Relaxed structures from a DFT study of a Ge vacancy near the interface of GeO2 on Ge(001)

They can include metastable forms and reference structures, such as a clean host or a free molecule. Learned potentials proposed many of the starting structures, and made any amorphous part.

A periodic cell (Ge123H6O63, charge -2), relaxed in r2SCAN:
192
Lattice="11.3532 0 0 0 11.3532 0 0.4811 -0.3806 28.5721" pbc="T T T"
H 5.817 4.484 0.018
O 4.927 4.855 0.189
O 7.262 3.474 0.438
O 5.833 0.722 0.507
O 8.767 8.464 0.772
O 3.087 2.838 0.901
H 11.321 5.326 0.978
Ge 7.233 1.67 1.13
Ge 3.97 9.343 1.069
Ge 7.437 7.394 1.302
Ge 2.075 7.543 1.259
Ge 9.901 9.696 1.392
Ge 1.974 1.589 1.48
Ge 10.306 4.318 1.495
Ge 4.24 4.024 1.578
Ge 8.548 0.022 2.599
Ge 8.636 5.632 2.685
Ge 2.914 5.686 2.709
Ge 0.216 8.432 2.67
Ge 5.706 8.498 2.691
Ge 3.104 11.113 2.679
Ge 0.206 2.722 2.805
Ge 5.843 2.732 2.877
Ge 10.052 1.285 4.112
Ge 10.1 7.031 4.11
Ge 1.549 9.896 4.147
Ge 7.21 9.901 4.089
Ge 4.42 1.245 4.188
Ge 1.565 4.226 4.186
Ge 7.249 4.224 4.18
Ge 4.436 6.986 4.154
Ge 3.001 2.745 5.549
Ge 8.69 2.768 5.545
Ge 2.997 8.443 5.535
Ge 8.655 8.47 5.499
Ge 0.121 5.607 5.591
Ge 5.822 5.59 5.613
Ge 5.848 11.247 5.621
Ge 0.113 11.269 5.578
Ge 7.27 1.348 6.994
Ge 1.55 1.351 6.971
Ge 4.414 4.145 7.014
Ge 10.083 4.17 7.008
Ge 1.577 7.022 6.983
Ge 7.255 7.051 6.966
Ge 4.407 9.832 7.007
Ge 10.055 9.847 7
Ge 2.974 -0.076 8.38
Ge 8.663 -0.074 8.437
Ge 5.843 2.737 8.426
Ge 0.159 2.755 8.424
Ge 2.987 5.588 8.417
Ge 8.652 5.614 8.383
Ge 0.145 8.425 8.406
Ge 5.836 8.427 8.425
Ge 4.391 1.322 9.822
Ge 7.257 4.196 9.816
Ge 4.424 7.001 9.848
Ge 10.071 7.001 9.833
Ge 1.582 9.845 9.811
Ge 10.107 1.333 9.854
Ge 1.574 4.165 9.861
Ge 7.234 9.857 9.863
Ge 8.695 2.805 11.229
Ge 3.008 8.448 11.249
Ge 5.768 -0.097 11.263
Ge 11.538 -0.11 11.252
Ge 3.009 2.738 11.278
Ge 5.829 5.564 11.268
Ge 11.489 5.587 11.261
Ge 8.662 8.421 11.271
Ge 7.199 1.407 12.558
Ge 1.578 7.022 12.637
Ge 1.616 1.274 12.698
Ge 4.412 4.167 12.723
Ge 10.102 4.176 12.727
Ge 7.226 6.992 12.694
Ge 10.123 9.829 12.671
Ge 4.377 9.848 12.755
Ge 8.618 -0.02 13.883
Ge 5.849 2.735 14.126
Ge 11.565 2.699 14.079
Ge 2.955 5.607 14.088
Ge 8.672 5.625 14.137
Ge 5.78 8.384 14.137
Ge 11.577 8.409 14.128
Ge 2.982 -0.104 14.258
Ge 7.311 9.873 15.319
Ge 10.059 1.257 15.371
Ge 1.624 4.119 15.512
Ge 7.256 4.184 15.544
Ge 4.523 1.269 15.632
Ge 4.269 7.031 15.613
Ge 10.167 6.983 15.559
Ge 1.554 9.798 15.738
Ge 9.165 8.965 16.588
Ge 8.937 2.898 16.771
Ge 10.886 10.792 16.752
Ge 6.014 -0.22 16.909
Ge 3.354 3.023 16.922
Ge 11.341 5.282 16.888
Ge 5.639 5.465 16.873
O 10.089 4.106 17.326
Ge 2.959 8.41 17.285
O 4.503 4.252 17.531
H 6.899 0.635 17.815
H 0.563 5.663 18.233
O 6.406 6.431 18.171
O 8.406 8.858 18.207
O 8.438 2.176 18.324
O 10.778 0.196 18.379
O 2.644 2.36 18.413
Ge 4.717 9.707 18.415
O 2.108 7.455 18.6
O 10.701 7.543 19.34
O 3.947 11.019 19.328
O 6.751 3.92 19.6
Ge 6.388 7.198 19.746
Ge 9.213 8.424 19.694
O 5.537 8.726 19.667
O 1.113 9.788 19.661
Ge 8.261 3.033 19.825
Ge 0.98 8.05 19.814
Ge 11.081 10.83 19.936
Ge 2.667 2.902 20.072
O 9.659 3.999 20.171
O 3.834 4.184 20.288
O 1.13 3.645 20.373
O 7.989 7.45 20.454
O 9.725 9.874 20.547
Ge 5.493 4.411 20.738
O 5.639 6.139 20.936
Ge 4.034 0.154 20.988
O 11.539 0.75 21.003
O 3.02 1.571 21.158
O 8.068 1.933 21.171
Ge 11.014 3.911 21.272
O 5.684 0.598 21.367
O 1.278 7.695 21.495
O 10.994 5.513 21.893
O 3.592 10.151 21.989
Ge 6.595 1.885 22.11
O 5.787 3.448 22.177
O 10.783 2.819 22.606
Ge 11.326 1.155 22.699
Ge 0.437 6.782 22.758
O 5.84 8.443 22.982
O 10.163 0.054 23.33
Ge 4.45 9.461 23.351
O 10.427 7.64 23.5
O 1.454 1.083 23.618
O 6.965 1.553 23.76
O 1.691 6.244 23.842
O 7.741 6.409 23.753
H 3.858 3.453 24.045
O 2.902 3.576 23.999
O 4.681 6.091 23.967
Ge 6.151 7.087 24.081
O 3.265 8.551 24.244
O 5.04 10.827 24.271
Ge 3.176 6.822 24.593
Ge 9.294 6.778 24.569
O 7.969 10.374 24.556
Ge 6.607 0.111 24.681
Ge 1.979 2.311 24.77
O 10.249 5.323 24.801
Ge 9.543 -0.241 24.956
O 0.477 2.958 25.368
O 6.065 7.65 25.739
O 10.437 9.823 25.682
H 9.439 1.025 25.776
O 3.002 1.531 25.947
Ge 10.989 4.338 26.045
O 8.877 7.57 26.07
O 6.53 0.694 26.313
O 3.06 6.494 26.294
O 1.714 10.355 26.313
O 0.595 7.793 26.719
O 9.59 3.582 26.778
Ge 7.349 7.881 26.912
Ge 11.648 9.502 26.886
Ge 2.764 0.183 27.045
O 0.723 5.117 27.162
O 4.287 10.714 27.327
Ge 1.694 6.6 27.44
O 7.092 9.523 27.482
Ge 6.019 10.925 27.563
O 7.25 6.733 28.224
Ge 9.405 2.914 28.399
O 1.875 0.672 28.459
O 11.191 9.94 28.503
O 9.201 1.146 28.556

A periodic cell (Ge123H6O63, charge -1, net moment 1 μB), relaxed in r2SCAN:
192
Lattice="11.3532 0 0 0 11.3532 0 0.4811 -0.3806 28.5721" pbc="T T T"
O 9.169 7.897 0.54
O 5.673 1.079 0.659
O 3.109 2.833 0.862
Ge 9.882 9.441 1.164
Ge 7.234 1.643 1.343
H 11.27 5.496 1.262
Ge 2.003 7.387 1.263
Ge 4.016 8.917 1.253
Ge 1.924 1.649 1.451
Ge 4.286 4.02 1.473
Ge 10.218 4.478 1.717
Ge 3.151 11.102 2.536
Ge 8.546 11.156 2.476
Ge 5.968 8.021 2.646
Ge 2.96 5.616 2.737
Ge 0.214 8.408 2.662
Ge 0.16 2.74 2.829
Ge 8.433 5.824 2.783
Ge 5.923 2.911 2.935
Ge 10.023 1.197 4.029
Ge 7.142 9.773 4.02
Ge 4.489 1.247 4.081
Ge 10.102 7.009 4.14
Ge 1.607 9.877 4.08
Ge 1.564 4.193 4.202
Ge 4.42 6.952 4.218
Ge 7.327 4.286 4.335
Ge 3.036 2.709 5.515
Ge 8.686 8.489 5.499
Ge 0.136 11.241 5.521
Ge 8.694 2.671 5.56
Ge 0.142 5.598 5.608
Ge 2.969 8.411 5.554
Ge 5.857 11.217 5.56
Ge 5.794 5.573 5.704
Ge 1.564 1.328 6.932
Ge 7.268 1.28 7.002
Ge 4.405 4.098 7.048
Ge 10.099 4.123 6.987
Ge 1.573 6.995 7.022
Ge 7.272 7.06 6.971
Ge 4.411 9.819 6.976
Ge 10.084 9.838 6.996
Ge 2.977 -0.099 8.362
Ge 8.684 -0.106 8.447
Ge 0.181 2.732 8.412
Ge 5.85 2.693 8.435
Ge 2.987 5.554 8.442
Ge 8.661 5.582 8.365
Ge 5.846 8.428 8.422
Ge 11.491 8.402 8.423
Ge 4.389 1.29 9.826
Ge 10.121 1.317 9.85
Ge 7.263 4.17 9.808
Ge 4.439 6.984 9.841
Ge 10.065 6.969 9.836
Ge 1.587 9.826 9.806
Ge 1.575 4.135 9.876
Ge 7.248 9.832 9.875
Ge 8.704 2.786 11.224
Ge 3.016 8.428 11.24
Ge 0.193 -0.13 11.251
Ge 5.776 -0.121 11.266
Ge 3.014 2.71 11.289
Ge 5.84 5.545 11.264
Ge 11.486 5.561 11.265
Ge 8.66 8.386 11.284
Ge 7.207 1.386 12.558
Ge 1.582 7.003 12.626
Ge 1.618 1.247 12.707
Ge 4.422 4.148 12.72
Ge 10.101 4.151 12.732
Ge 7.224 6.964 12.707
Ge 10.13 9.807 12.671
Ge 4.381 9.825 12.756
Ge 8.624 -0.042 13.887
Ge 5.858 2.715 14.126
Ge 11.563 2.672 14.082
Ge 2.958 5.591 14.075
Ge 8.67 5.595 14.142
Ge 5.776 8.36 14.144
Ge 11.587 8.387 14.125
Ge 2.986 -0.127 14.268
Ge 7.312 9.85 15.319
Ge 10.06 1.236 15.385
Ge 1.627 4.103 15.493
Ge 10.172 6.957 15.546
Ge 4.524 1.261 15.635
Ge 7.264 4.153 15.556
Ge 4.259 7.008 15.616
Ge 1.558 9.77 15.751
Ge 9.164 8.929 16.582
Ge 8.953 2.884 16.798
Ge 10.879 10.756 16.754
Ge 6.024 -0.224 16.902
Ge 3.344 3.019 16.922
Ge 11.354 5.268 16.878
Ge 5.633 5.439 16.86
O 10.115 4.088 17.342
Ge 2.968 8.397 17.314
O 4.485 4.25 17.546
H 6.92 0.632 17.797
O 6.42 6.437 18.116
H 0.6 5.678 18.204
O 8.421 8.798 18.203
O 10.746 0.142 18.384
O 8.46 2.167 18.352
O 2.576 2.375 18.386
Ge 4.741 9.704 18.416
O 2.127 7.474 18.659
O 3.968 10.998 19.34
O 10.722 7.507 19.371
O 6.728 3.914 19.566
O 5.59 8.734 19.648
Ge 6.384 7.176 19.704
Ge 9.209 8.357 19.697
O 1.09 9.795 19.744
Ge 8.233 3.031 19.845
Ge 0.983 8.052 19.866
Ge 11.018 10.797 19.956
Ge 2.598 2.851 20.067
O 9.608 4.029 20.212
O 3.822 4.063 20.333
O 1.086 3.644 20.389
O 7.982 7.371 20.438
O 9.684 9.812 20.563
Ge 5.476 4.408 20.713
O 5.537 6.145 20.842
Ge 3.978 0.156 20.996
O 11.361 0.753 21.023
O 2.793 1.435 21.073
O 8.022 1.926 21.184
Ge 10.975 3.911 21.292
O 5.579 0.728 21.39
O 1.263 7.701 21.557
O 11.001 5.499 21.956
O 3.607 10.154 22.026
Ge 6.557 1.951 22.147
O 5.892 3.575 22.197
O 10.718 2.833 22.637
Ge 11.152 1.145 22.713
Ge 0.472 6.747 22.812
O 5.841 8.539 23.163
O 9.906 0.137 23.344
Ge 4.416 9.534 23.445
O 3.399 2.796 23.489
O 1.224 0.994 23.727
O 10.486 7.531 23.676
O 6.929 1.593 23.79
H 3.966 3.476 23.875
O 1.764 6.22 23.871
O 4.733 6.179 24.131
O 7.71 6.571 24.128
O 3.18 8.614 24.273
Ge 6.126 7.276 24.375
O 4.911 10.922 24.395
Ge 2.133 2.244 24.554
Ge 3.192 6.898 24.651
Ge 6.471 0.241 24.79
Ge 9.371 6.687 24.764
O 7.809 10.469 24.787
O 1.119 3.608 24.918
O 10.108 5.106 24.913
Ge 9.438 -0.222 25.004
O 10.419 9.785 25.514
H 9.493 0.979 25.925
Ge 11.258 4.281 25.946
O 5.702 8.036 25.901
O 2.889 1.629 25.998
O 9.164 7.416 26.34
O 1.661 10.436 26.318
O 6.283 0.994 26.357
O 3.086 6.516 26.355
O 0.681 7.846 26.688
O 10.389 3.014 26.791
Ge 11.594 9.521 26.759
Ge 2.585 0.323 27.1
O 0.647 5.212 27.234
Ge 1.699 6.622 27.453
O 6.725 9.854 27.649
O 4.09 10.958 27.649
Ge 5.804 -0.007 27.695
Ge 5.848 8.3 27.652
O 8.689 4.983 27.831
Ge 8.674 6.73 27.881
O 6.98 7.037 28.182
Ge 9.569 3.479 28.296
O 10.971 9.967 28.333
O 1.647 0.833 28.479
O 8.439 2.133 28.536
O 5.341 4.297 28.507
H 6.109 4.882 28.564

A periodic cell (Ge123H6O63), relaxed in r2SCAN:
192
Lattice="11.3532 0 0 0 11.3532 0 0.4811 -0.3806 28.5721" pbc="T T T"
O 4.886 4.863 0.073
O 9.336 7.813 0.515
O 5.654 1.07 0.654
O 3.11 2.817 0.852
Ge 9.941 9.402 1.143
Ge 2.037 7.363 1.238
Ge 4.072 8.887 1.211
Ge 7.224 1.622 1.322
H 11.184 5.574 1.276
Ge 1.891 1.664 1.425
Ge 4.29 3.997 1.495
Ge 10.136 4.541 1.699
Ge 8.577 11.136 2.428
Ge 3.146 11.093 2.541
Ge 2.956 5.591 2.728
Ge 5.96 8.018 2.736
Ge 0.261 8.399 2.657
Ge 0.11 2.781 2.817
Ge 5.922 2.873 2.933
Ge 8.39 5.866 2.885
Ge 10.018 1.196 4.011
Ge 7.192 9.784 4.01
Ge 4.473 1.235 4.079
Ge 1.616 9.874 4.089
Ge 1.548 4.19 4.194
Ge 4.402 6.899 4.247
Ge 10.121 7.044 4.155
Ge 7.28 4.268 4.354
Ge 3.024 2.703 5.516
Ge 8.7 8.504 5.527
Ge 0.136 11.247 5.517
Ge 8.699 2.667 5.557
Ge 0.135 5.584 5.614
Ge 2.969 8.413 5.563
Ge 5.841 11.197 5.551
Ge 5.778 5.552 5.748
Ge 1.56 1.324 6.936
Ge 7.261 1.27 6.989
Ge 10.095 4.115 6.994
Ge 1.567 6.99 7.021
Ge 7.273 7.056 6.976
Ge 4.414 9.806 6.987
Ge 10.093 9.857 7.013
Ge 4.381 4.079 7.069
Ge 2.975 -0.104 8.367
Ge 0.18 2.725 8.421
Ge 5.841 2.676 8.439
Ge 8.658 5.576 8.371
Ge 5.851 8.421 8.433
Ge 11.493 8.405 8.428
Ge 8.681 -0.098 8.455
Ge 2.974 5.549 8.453
Ge 4.385 1.28 9.835
Ge 7.259 4.16 9.807
Ge 4.435 6.978 9.845
Ge 10.066 6.966 9.837
Ge 1.588 9.823 9.814
Ge 10.118 1.317 9.86
Ge 1.568 4.131 9.887
Ge 7.248 9.832 9.88
Ge 8.701 2.785 11.232
Ge 3.016 8.424 11.247
Ge 0.19 -0.133 11.257
Ge 5.774 -0.127 11.274
Ge 3.011 2.706 11.295
Ge 5.837 5.538 11.265
Ge 11.481 5.559 11.273
Ge 8.661 8.385 11.287
Ge 7.205 1.382 12.561
Ge 1.581 6.999 12.631
Ge 1.616 1.245 12.712
Ge 4.42 4.144 12.724
Ge 10.097 4.15 12.739
Ge 7.223 6.961 12.706
Ge 10.129 9.802 12.677
Ge 4.379 9.822 12.763
Ge 8.621 -0.046 13.89
Ge 5.857 2.712 14.128
Ge 11.561 2.671 14.087
Ge 2.956 5.587 14.08
Ge 8.668 5.596 14.147
Ge 5.776 8.354 14.146
Ge 11.588 8.384 14.13
Ge 2.985 -0.129 14.271
Ge 7.308 9.847 15.321
Ge 10.057 1.234 15.384
Ge 1.625 4.1 15.5
Ge 4.524 1.259 15.636
Ge 7.261 4.152 15.555
Ge 4.259 7.007 15.616
Ge 10.172 6.956 15.551
Ge 1.558 9.771 15.753
Ge 9.163 8.929 16.584
Ge 8.949 2.882 16.797
Ge 10.877 10.757 16.753
Ge 6.024 -0.223 16.904
Ge 3.345 3.015 16.925
Ge 11.352 5.265 16.884
Ge 5.633 5.438 16.86
O 10.106 4.091 17.336
Ge 2.975 8.402 17.311
O 4.485 4.249 17.543
H 6.928 0.636 17.786
O 6.421 6.443 18.107
H 0.597 5.668 18.212
O 8.422 8.799 18.203
O 8.453 2.168 18.349
O 10.74 0.143 18.381
O 2.587 2.359 18.387
Ge 4.745 9.708 18.426
O 2.126 7.471 18.64
O 10.723 7.505 19.361
O 3.972 10.993 19.36
O 6.72 3.919 19.557
O 5.6 8.737 19.648
Ge 6.389 7.177 19.698
Ge 9.212 8.355 19.696
O 1.093 9.795 19.724
Ge 8.225 3.038 19.839
Ge 0.985 8.053 19.849
Ge 11.021 10.795 19.951
Ge 2.598 2.846 20.066
O 9.602 4.034 20.205
O 3.811 4.069 20.324
O 1.079 3.632 20.372
O 7.986 7.367 20.435
O 9.692 9.808 20.564
Ge 5.466 4.416 20.701
O 5.533 6.152 20.833
Ge 3.981 0.153 21.015
O 11.372 0.749 21.017
O 2.799 1.437 21.082
O 8.014 1.934 21.18
Ge 10.973 3.91 21.278
O 5.579 0.716 21.43
O 1.272 7.705 21.54
O 11.005 5.497 21.947
Ge 6.553 1.967 22.143
O 3.611 10.158 22.058
O 5.879 3.586 22.187
O 10.721 2.837 22.629
Ge 11.154 1.149 22.703
Ge 0.484 6.747 22.789
O 5.862 8.563 23.214
O 9.911 0.136 23.335
O 3.39 2.819 23.475
Ge 4.425 9.547 23.476
O 1.219 1.007 23.73
O 10.505 7.528 23.669
O 6.924 1.636 23.794
O 1.777 6.221 23.847
H 3.951 3.51 23.851
O 4.739 6.173 24.099
O 7.723 6.561 24.1
O 3.213 8.613 24.326
Ge 6.138 7.251 24.368
O 4.912 10.929 24.442
Ge 2.131 2.262 24.541
Ge 3.201 6.883 24.638
Ge 9.378 6.681 24.737
Ge 6.461 0.296 24.801
O 7.799 10.528 24.815
O 1.122 3.622 24.935
O 10.092 5.093 24.91
Ge 9.443 -0.198 24.998
O 10.386 9.782 25.52
H 9.542 1.004 25.914
Ge 11.248 4.287 25.943
O 2.891 1.656 25.992
O 5.749 7.869 25.966
O 3.081 6.454 26.334
O 9.175 7.408 26.32
O 1.636 10.475 26.276
O 6.225 1.081 26.354
O 0.724 7.86 26.644
Ge 11.598 9.524 26.725
O 10.365 3.033 26.8
Ge 2.553 0.35 27.078
O 0.603 5.234 27.245
Ge 1.701 6.616 27.424
O 6.689 9.931 27.527
O 4.045 -0.368 27.671
Ge 5.75 0.046 27.666
Ge 5.927 8.335 27.651
O 8.596 4.999 27.829
Ge 8.73 6.748 27.878
Ge 9.513 3.513 28.274
O 11.011 9.946 28.323
H 6.257 4.252 28.35
O 7.143 7.271 28.354
O 1.609 0.856 28.458
O 8.353 2.196 28.528

A periodic cell (Ge123H6O63), relaxed in r2SCAN:
192
Lattice="11.3532 0 0 0 11.3532 0 0.4811 -0.3806 28.5721" pbc="T T T"
O 9.005 8.095 0.445
O 5.816 0.626 0.618
Ge 8.025 6.605 0.577
O 3.103 2.771 0.809
H 0.036 5.315 1.172
Ge 2.009 7.467 1.243
Ge 9.844 9.493 1.172
Ge 7.22 1.503 1.294
Ge 4.224 4.03 1.374
Ge 1.989 1.556 1.462
Ge 10.411 4.235 1.638
Ge 3.941 9.091 1.798
Ge 8.586 11.191 2.537
Ge 6.036 8.111 2.57
Ge 0.212 8.487 2.621
Ge 2.92 5.642 2.662
Ge 5.849 2.854 2.783
Ge 8.72 5.59 2.758
Ge 3.096 11.19 2.791
Ge 0.277 2.623 2.874
Ge 7.105 9.859 4.033
Ge 10.01 1.239 4.072
Ge 4.311 7.075 4.113
Ge 10.108 7.11 4.096
Ge 4.48 1.344 4.181
Ge 1.57 4.226 4.184
Ge 7.207 4.288 4.18
Ge 1.482 9.934 4.182
Ge 8.647 2.774 5.502
Ge 8.637 8.538 5.476
Ge 5.855 -0.067 5.596
Ge 11.409 -0.051 5.609
Ge 3.022 2.8 5.556
Ge 0.11 5.639 5.561
Ge 5.776 5.699 5.584
Ge 2.903 8.468 5.571
Ge 7.255 7.101 6.943
Ge 1.548 1.386 6.95
Ge 7.261 1.368 6.994
Ge 4.41 4.212 7.011
Ge 10.064 4.182 6.959
Ge 1.53 7.032 7.013
Ge 4.384 9.87 6.973
Ge 10.028 9.863 7.023
Ge 2.959 -0.052 8.367
Ge 8.648 -0.048 8.449
Ge 0.146 2.786 8.399
Ge 5.836 2.78 8.413
Ge 2.966 5.615 8.43
Ge 8.636 5.626 8.352
Ge 11.461 8.44 8.428
Ge 5.82 8.467 8.402
Ge 4.371 1.358 9.806
Ge 10.1 1.365 9.846
Ge 7.246 4.223 9.81
Ge 4.414 7.036 9.837
Ge 10.035 7.012 9.834
Ge 1.564 9.872 9.802
Ge 1.549 4.185 9.859
Ge 7.21 9.882 9.863
Ge 11.524 -0.085 11.245
Ge 8.682 2.83 11.223
Ge 2.993 8.476 11.238
Ge 5.748 -0.064 11.254
Ge 2.986 2.759 11.275
Ge 5.813 5.591 11.26
Ge 11.465 5.605 11.259
Ge 8.631 8.437 11.273
Ge 7.186 1.428 12.556
Ge 1.565 7.042 12.624
Ge 1.6 1.291 12.698
Ge 4.396 4.187 12.715
Ge 10.083 4.192 12.73
Ge 7.203 7.007 12.701
Ge 10.11 9.848 12.66
Ge 4.359 9.874 12.749
Ge 8.61 -0.002 13.878
Ge 5.829 2.75 14.123
Ge 11.547 2.712 14.078
Ge 2.937 5.626 14.078
Ge 8.649 5.634 14.142
Ge 5.758 8.402 14.135
Ge 11.563 8.424 14.116
Ge 2.964 -0.086 14.262
Ge 7.303 9.885 15.305
Ge 10.047 1.27 15.379
Ge 1.608 4.134 15.5
Ge 10.156 6.994 15.547
Ge 4.503 1.287 15.64
Ge 7.239 4.184 15.551
Ge 4.248 7.043 15.612
Ge 1.54 9.804 15.737
Ge 9.151 8.97 16.58
Ge 8.922 2.903 16.791
Ge 10.872 10.794 16.753
Ge 6.009 -0.209 16.892
Ge 3.324 3.044 16.933
Ge 11.324 5.292 16.882
Ge 5.617 5.469 16.868
O 10.063 4.13 17.324
Ge 2.947 8.424 17.3
O 4.471 4.274 17.539
H 6.896 0.648 17.794
H 0.56 5.682 18.218
O 6.398 6.432 18.151
O 8.398 8.838 18.195
O 8.448 2.153 18.336
O 10.791 0.172 18.388
O 2.555 2.419 18.406
Ge 4.733 9.71 18.407
O 2.101 7.476 18.62
O 10.698 7.535 19.348
O 4.002 11.049 19.304
O 6.791 3.917 19.607
Ge 6.375 7.184 19.733
Ge 9.196 8.401 19.686
O 5.542 8.723 19.657
Ge 0.969 8.043 19.846
O 1.107 9.786 19.758
Ge 8.272 2.988 19.854
Ge 11.05 10.813 19.957
Ge 2.642 2.872 20.091
O 9.7 3.918 20.183
O 3.898 4.052 20.334
O 7.977 7.421 20.442
O 1.178 3.715 20.492
O 9.692 9.851 20.548
Ge 5.54 4.39 20.756
O 5.605 6.128 20.91
Ge 4.009 0.158 20.974
O 11.425 0.757 21.031
O 2.845 1.452 21.094
O 8.055 1.892 21.202
Ge 11.014 3.876 21.326
O 5.614 0.681 21.417
O 1.254 7.628 21.521
O 3.626 10.109 21.939
O 10.912 5.46 22.002
Ge 6.593 1.905 22.171
O 5.929 3.53 22.236
Ge 11.209 1.113 22.731
O 10.794 2.807 22.685
Ge 0.437 6.716 22.791
O 5.856 8.379 22.957
O 9.927 0.115 23.308
Ge 4.469 9.417 23.297
O 3.475 2.632 23.648
O 10.471 7.53 23.654
O 1.24 0.897 23.789
O 6.959 1.5 23.813
O 1.723 6.169 23.856
O 7.759 6.335 23.869
H 3.985 3.368 24.009
O 4.693 6.046 24.008
Ge 6.168 7.049 24.083
O 3.246 8.527 24.162
O 4.998 10.741 24.311
Ge 3.191 6.827 24.567
Ge 6.535 0.08 24.727
Ge 2.17 2.094 24.673
Ge 9.317 6.679 24.698
O 7.888 10.318 24.71
Ge 9.486 -0.291 24.958
O 1.182 3.49 25.02
O 10.184 5.195 25.057
O 10.572 9.796 25.448
O 6.015 7.71 25.712
H 9.443 0.89 25.904
Ge 11.324 4.258 26.004
O 2.923 1.338 26.067
O 8.842 7.602 26.126
O 3.083 6.587 26.296
O 6.351 0.659 26.367
O 1.817 10.05 26.465
O 10.418 2.963 26.777
O 0.456 7.685 26.792
Ge 11.578 9.412 26.797
Ge 7.279 7.897 26.896
Ge 2.742 -0.009 27.149
O 0.845 5.084 27.288
Ge 1.716 6.617 27.414
O 7.036 9.487 27.602
Ge 5.974 10.891 27.641
O 4.246 10.554 27.665
O 8.889 4.928 27.973
O 7.043 6.777 28.245
Ge 9.598 3.323 28.298
O 10.89 9.988 28.304
O 5.307 4.248 28.402
H 5.761 5.105 28.406
O 1.813 0.506 28.541
O 8.423 2.011 28.5
